First-principles data

Calculations on the Σ3 (111)[1-10] symmetric tilt grain boundary in fluorite NiSi2 with RPBE (remark: not checked against measurements) yield a work of separation per unit area of 1.10 J/m^2.

Calculations on the Σ43 (335)[1-10] symmetric tilt grain boundary in rock-salt TaC with PBEsol (remark: not checked against measurements) yield a work of separation per unit area of 5.40 J/m^2.

Calculations on the body-centred cubic W(110) / S / body-centred cubic W(110) stack with S at 12.3 × 10¹⁴ cm⁻² (bottom layer named first, in-plane close-packed directions parallel) with RPBE (remark: the same calculation in r2SCAN missed its lab check; an idealized interface; a small or negative work is unsure) yield a lowest work of separation over all cuts of -0.10 J/m^2.

With PBEsol, we obtain for the asymmetric Σ3 [1-10] tilt boundary joining the (33-2) and (-1 -1 14) planes of two body-centred cubic molybdenum grains (remark: not checked against measurements) a work of separation per unit area of 5.72 J/m^2.

Calculations on the (103)[010] symmetric tilt grain boundary in C11b MoSi2 with r2SCAN (remark: not checked against measurements) yield a work of separation per unit area of 4.03 J/m^2.

With PBEsol, we obtain for the D022 Al3Nb(112) / 7.3 O atoms per nm² / D022 Al3Nb(112) junction (aligned leads with parallel close-packed rows, layers given bottom to top) (remark: the same calculation in r2SCAN missed its lab check; an idealized interface) a lowest work of separation over all cuts of 2.00 J/m^2.

With PBEsol, we obtain for the Σ99 (557)[1-10] symmetric tilt grain boundary in rock-salt TiN (remark: not checked against measurements) a work of separation per unit area of 4.20 J/m^2.

With r2SCAN, we obtain for the Σ27 (552)[1-10] symmetric tilt grain boundary in CsCl-type IrAl (remark: not checked against measurements; a lower structure may exist; may depend on the cell's size) a work of separation per unit area of 3.23 J/m^2.

Calculations on the (110) twin boundary in monoclinic ZrO2 with HSE06 (remark: not checked against measurements; a lower structure may exist; the work of separation may be too high; may not be converged) yield a work of separation per unit area of 2.64 J/m^2.

Calculations on the Σ43 (761)[-111] symmetric tilt grain boundary in bcc Nb with PBEsol (remark: not checked against measurements) yield a work of separation per unit area of 4.07 J/m^2.

With PBEsol, we obtain for the junction of (110)-oriented bcc tungsten and (111)-oriented fcc copper with 15.1 atoms of oxygen per nm² between them (bottom-to-top order, 14:18 surface-cell match, maximum strain 1.3%, 6° twist between close-packed rows of successive crystals) (remark: the same calculation in r2SCAN missed its lab check; an idealized interface) a lowest work of separation over all cuts of 0.80 J/m^2.

With r2SCAN, we obtain for the Σ43 (761)[-111] symmetric tilt grain boundary in fcc Rh (remark: not checked against measurements; a lower structure may exist; may depend on the cell's size) a work of separation per unit area of 4.05 J/m^2.

Calculations on fcc aluminum bicrystal with a Σ3 [1-10] asymmetric tilt boundary joining (11 11 -1) and (115) planes with r2SCAN (remark: not checked against measurements) yield a work of separation per unit area of 1.85 J/m^2.

With PBEsol, we obtain for the (11-25) TB in WC (WC type) (remark: not checked against measurements) a work of separation per unit area of 5.74 J/m^2.

Calculations on the Σ7 (41-50)[0001] symmetric tilt grain boundary in hcp Zr with r2SCAN (remark: not checked against measurements; r2SCAN puts another bulk phase lower; a lower structure may exist; the work of separation may be too high; may not be converged; the cut leaves faces that lie above the crystal's plain ones; may depend on the cell's size; the boundary is a wide layer) yield a work of separation per unit area of 3.37 J/m^2.

Calculations on (20-23)/(20-23) symmetric tilt interface with common [1-210] axis between two grains of hcp Hf with PBEsol (remark: not checked against measurements) yield a work of separation per unit area of 3.34 J/m^2.

With r2SCAN, we obtain for the (31-44)-twin boundary in WC-prototype MoP (remark: not checked against measurements) a work of separation per unit area of 2.64 J/m^2.

Calculations on (11-27)/(11-27) symmetric tilt interface with common [1-100] axis between two grains of hcp Re with PBEsol (remark: not checked against measurements; may depend on the cell's size) yield a work of separation per unit area of 5.73 J/m^2.

Calculations on the Σ3 (22-1)/(001)[1-10] asymmetric tilt grain boundary in fluorite CoSi2 with r2SCAN (remark: not checked against measurements; may include another fault beside the boundary; a lower structure may exist; may not be converged) yield a work of separation per unit area of 3.52 J/m^2.

Calculations on a (021) twinning interface in monoclinic HfO2 with r2SCAN (remark: not checked against measurements) yield a work of separation per unit area of 2.41 J/m^2.

Calculations on the Σ5 (210)[001] symmetric tilt grain boundary in fcc Au with PBEsol (remark: not checked against measurements) yield a work of separation per unit area of 1.88 J/m^2.

Calculations on the Σ3 (552)/(112) asymmetric tilt grain boundary about [1-10] in NiAl (CsCl structure) with PBEsol (remark: not checked against measurements; a lower structure may exist; the cut leaves faces that lie above the crystal's plain ones) yield a work of separation per unit area of 3.88 J/m^2.

Calculations on the (321) twin boundary in C11b WSi2 with PBEsol (remark: not checked against measurements) yield a work of separation per unit area of 3.77 J/m^2.

Calculations on the Σ67 (337)[1-10] symmetric tilt grain boundary in rock-salt TiC with r2SCAN (remark: not checked against measurements) yield a work of separation per unit area of 4.30 J/m^2.

Calculations on an interlayer of chlorine (7 atoms/nm²) sandwiched between two (0001) surfaces of C40-type VSi2 (bottom layer named first, in-plane close-packed directions parallel) with r2SCAN (remark: this method missed its lab check; an idealized interface) yield a lowest work of separation over all cuts of 0.48 J/m^2.

Calculations on the Σ17(410)[001] STGB in diamond-cubic Si with HSE06 (remark: not checked against measurements) yield a work of separation per unit area of 2.43 J/m^2.

With r2SCAN, we obtain for the CsCl-type RuAl(110) / Cl (3.2 atoms/nm²) / CsCl-type RuAl(110) stack (bottom layer named first, in-plane close-packed directions parallel) (remark: this method missed its lab check; an idealized interface; it has moments that may be an artifact) a lowest work of separation over all cuts of 2.86 J/m^2.

Calculations on the Σ43 (335)[1-10] symmetric tilt grain boundary in rock-salt HfN with PBEsol (remark: not checked against measurements) yield a work of separation per unit area of 3.03 J/m^2.

With RPBE, we obtain for the Al-terminated θ-CuAl2(110)/Cl/Al2-terminated θ-CuAl2(110) junction with 3.3 Cl atoms/nm² (bottom layer named first, in-plane close-packed directions parallel) (remark: the same calculation in r2SCAN missed its lab check; an idealized interface; the parted faces rebuild; a lower structure may exist) a lowest work of separation over all cuts of 0.76 J/m^2.

Calculations on the (20-25) twin boundary in WC-type TaN with RPBE (remark: not checked against measurements) yield a work of separation per unit area of 3.88 J/m^2.

Calculations on the Σ51 [1-10](551) symmetric tilt boundary in a bicrystal of fcc copper with PBEsol (remark: not checked against measurements) yield a work of separation per unit area of 3.01 J/m^2.

Calculations on the Σ77 (645)[11-2] symmetric tilt grain boundary in CsCl-type RhAl with PBEsol (remark: not checked against measurements) yield a work of separation per unit area of 3.30 J/m^2.